Computed values

crystal  space group  theory  result  experimental value
Sr4N2ClI  R-3m  PET-OMat-S (machine-learned potential)  Voigt–Reuss–Hill shear modulus 26.57 GPa; Young's modulus E in the Hill approximation 65.99 GPa; elastic stiffness constant C11 85.51 GPa; elastic stiffness constant C12 25.30 GPa; elastic stiffness constant C13 21.43 GPa; elastic stiffness constant C33 77.16 GPa  -
Bi2O2Se  I4/mmm  GGA-PBEsol  Voigt–Reuss–Hill shear modulus 34.44 GPa; Young's modulus E in the Hill approximation 91.35 GPa; elastic stiffness constant C11 164.9 GPa; elastic stiffness constant C12 78.50 GPa; elastic stiffness constant C13 47.81 GPa  Young's modulus = 59.9 GPa
Au5NiPd2  C222  PET-OMat-S (machine-learned potential)  Voigt–Reuss–Hill shear modulus 31.15 GPa; Young's modulus E in the Hill approximation 87.39 GPa; frequency of the highest optical mode at Γ in the computed cell 184.9 cm^-1; E_mix (ref. Ni3Pd and Au3Pd, both I4/mmm) 41.64 meV per atom; ν (Hill average) 0.403; polycrystalline P-wave velocity 3.465 km s⁻¹  -
LaHfRh2  P4/mmm  PET-OMat-S (machine-learned potential)  Voigt–Reuss–Hill shear modulus 29.56 GPa; Young's modulus E in the Hill approximation 81.85 GPa; elastic stiffness constant C11 171.5 GPa; elastic stiffness constant C12 93.47 GPa; elastic stiffness constant C13 83.09 GPa; elastic stiffness constant C33 200.5 GPa  -